## vitreous TeO₂, reaction Te-O + H2O → Te-OH + H-O of one molecule with one Te-O bond, at the saddle point for breaking a typical 2.02 Å bond between the Te under attack (4 O neighbors) and the leaving O (2 Te neighbors, bond angle 119°)
r2SCAN+rVV10 results
remark: a learned potential made the glass; the attacked bond doesn't fully break
Bader charge of the attacked Te: 2.36 e
Bader charge of the leaving O: -1.24 e
Bader charge of the molecule's O: -1.30 e
Bader charge of the transferred H: 0.63 e